Simulation summary

## amorphous In-Ga-Zn-O (In:Ga:Zn = 3:2:1), In atom (bonded to 6 O; to 5 O without the defect; 3.76 Å from the defect) at interstitial H (charge -1; as a hydroxyl; nearest metals Ga at 2.4 Å, In at 2.8 Å, Zn at 2.9 Å, Zn at 3.0 Å and Ga at 3.6 Å)
HSE06 on r²SCAN geometries results
remark: such values missed their lab check, which had only other elements; a learned potential made the glass; it may ionize in a larger cell; metals trap two of the electrons, and in HSE06 such forms are almost never as stable as charge +1; includes a lasting rearrangement of the glass
¹¹⁵In C_Q: -187 MHz

## dissociation of adsorbed SiH₂Cl₂ into adsorbed SiHCl₂ and H on the I-covered, Si-terminated Mo₃Si(110) surface (5.9 I nm⁻²), simulation cell of 1.35 nm² in the surface plane
RPBE//rev-vdW-DF2 results
remark: it binds differently on the clean surface
transition-state energy relative to that on the clean surface, both referenced to the gas phase: 2.78 eV